## SiH2(NHtBu)2 adsorbed on bare CoSi2(111), ending in a Si-Co-Si trilayer, coverage 0.91 per nm², reacted: split into SiC8H21N2 (on Co and Si) and H (on Co and Si), 1 Si-H bond opened
rev-vdW-DF2 results
remark: not checked against measurements; other products may be lower
reactive adsorption energy from the gas (negative if exothermic): -2.41 eV

## H<sub>2</sub>Se on hydroxylated monoclinic HfO<sub>2</sub>(-111) with 2.3 terminal and 2.3 bridging OH per nm², coverage 0.76 per nm², reacted: split into SeH (on Hf) and H (on O), 1 Se-H bond opened
ωB97M-V//r2SCAN+rVV10 results
remark: not checked against measurements; other products may be lower
reactive adsorption energy from the gas (negative if exothermic): -1.15 eV